Computed values

Cs₂PbO₃ [Cmcm, #63]
functional: DFT (r2SCAN)
vib. free energy (50 K): 35 meV/atom
vib. free energy (100 K): 29 meV/atom
vib. free energy (200 K): 5 meV/atom
vib. free energy (298 K): -30 meV/atom
vib. free energy (600 K): -176 meV/atom
vib. free energy (1000 K): -427 meV/atom

K3Ca2UO6 [C2/m]
functional: r²SCAN+U
vib. free energy (50 K): 49 meV/atom
vib. free energy (100 K): 47 meV/atom
vib. free energy (200 K): 35 meV/atom
vib. free energy (298 K): 14 meV/atom
vib. free energy (600 K): -90 meV/atom
vib. free energy (1000 K): -286 meV/atom

BaSn₂ [P-3m1, #164]
functional: DFT (r2SCAN)
vib. free energy (50 K): 16 meV/atom
vib. free energy (100 K): 8 meV/atom
vib. free energy (200 K): -24 meV/atom
vib. free energy (298 K): -68 meV/atom
vib. free energy (600 K): -246 meV/atom
vib. free energy (1000 K): -542 meV/atom

LiU₃O₈ [Amm2, #38]
functional: r²SCAN+U
vib. free energy (50 K): 56 meV/atom
vib. free energy (100 K): 54 meV/atom
vib. free energy (200 K): 43 meV/atom
vib. free energy (298 K): 24 meV/atom
vib. free energy (600 K): -74 meV/atom
vib. free energy (1000 K): -259 meV/atom

SrCu3Sn4O12 [Im-3]
functional: DFT (r2SCAN)
vib. free energy (50 K): 65 meV/atom
vib. free energy (100 K): 64 meV/atom
vib. free energy (200 K): 55 meV/atom
vib. free energy (298 K): 39 meV/atom
vib. free energy (600 K): -47 meV/atom
vib. free energy (1000 K): -216 meV/atom

Mg₄Sb₂O₉ [P-3c1, #165]
functional: DFT (r2SCAN)
vib. free energy (50 K): 75 meV/atom
vib. free energy (100 K): 74 meV/atom
vib. free energy (200 K): 69 meV/atom
vib. free energy (298 K): 56 meV/atom
vib. free energy (600 K): -15 meV/atom
vib. free energy (1000 K): -165 meV/atom

Sr₆AlIr₂O₁₂ [C2/m, #12]
functional: DFT (r2SCAN)
vib. free energy (50 K): 55 meV/atom
vib. free energy (100 K): 53 meV/atom
vib. free energy (200 K): 42 meV/atom
vib. free energy (298 K): 22 meV/atom
vib. free energy (600 K): -77 meV/atom
vib. free energy (1000 K): -265 meV/atom

foordite (tin niobate)
functional: DFT (r2SCAN)
vib. free energy (50 K): 64 meV/atom
vib. free energy (100 K): 62 meV/atom
vib. free energy (200 K): 52 meV/atom
vib. free energy (298 K): 35 meV/atom
vib. free energy (600 K): -56 meV/atom
vib. free energy (1000 K): -231 meV/atom

Li₂AlO(BO₃) [P2₁/c, #14]
functional: DFT (r2SCAN)
vib. free energy (50 K): 99 meV/atom
vib. free energy (100 K): 98 meV/atom
vib. free energy (200 K): 93 meV/atom
vib. free energy (298 K): 82 meV/atom
vib. free energy (600 K): 20 meV/atom
vib. free energy (1000 K): -114 meV/atom

rock-salt magnesium telluride
functional: r²SCAN+rVV10
vib. free energy (50 K): 24 meV/atom
vib. free energy (100 K): 18 meV/atom
vib. free energy (200 K): -6 meV/atom
vib. free energy (298 K): -41 meV/atom
vib. free energy (600 K): -194 meV/atom
vib. free energy (1000 K): -456 meV/atom

CsGdTe₄ [P4/nbm, #125]
functional: r²SCAN+rVV10
vib. free energy (50 K): 15 meV/atom
vib. free energy (100 K): 6 meV/atom
vib. free energy (200 K): -28 meV/atom
vib. free energy (298 K): -73 meV/atom
vib. free energy (600 K): -257 meV/atom
vib. free energy (1000 K): -560 meV/atom

Zn2OSe [I-42d]
functional: DFT (r2SCAN)
vib. free energy (50 K): 42 meV/atom
vib. free energy (100 K): 38 meV/atom
vib. free energy (200 K): 22 meV/atom
vib. free energy (298 K): -3 meV/atom
vib. free energy (600 K): -123 meV/atom
vib. free energy (1000 K): -339 meV/atom

ScPtSi [Pnma]
functional: DFT (r2SCAN)
vib. free energy (50 K): 37 meV/atom
vib. free energy (100 K): 34 meV/atom
vib. free energy (200 K): 18 meV/atom
vib. free energy (298 K): -9 meV/atom
vib. free energy (600 K): -132 meV/atom
vib. free energy (1000 K): -354 meV/atom

In₄Sb₂S₉ [P-3c1, #165]
functional: DFT (r2SCAN)
vib. free energy (50 K): 30 meV/atom
vib. free energy (100 K): 26 meV/atom
vib. free energy (200 K): 5 meV/atom
vib. free energy (298 K): -26 meV/atom
vib. free energy (600 K): -166 meV/atom
vib. free energy (1000 K): -410 meV/atom

Tb2Cu(SO4)2(TeO3)2 [P-1]
functional: DFT (r2SCAN)
vib. free energy (50 K): 79 meV/atom
vib. free energy (100 K): 77 meV/atom
vib. free energy (200 K): 66 meV/atom
vib. free energy (298 K): 49 meV/atom
vib. free energy (600 K): -37 meV/atom
vib. free energy (1000 K): -205 meV/atom

Cd2OS [Cmc21]
functional: DFT (r2SCAN)
vib. free energy (50 K): 37 meV/atom
vib. free energy (100 K): 32 meV/atom
vib. free energy (200 K): 12 meV/atom
vib. free energy (298 K): -18 meV/atom
vib. free energy (600 K): -152 meV/atom
vib. free energy (1000 K): -387 meV/atom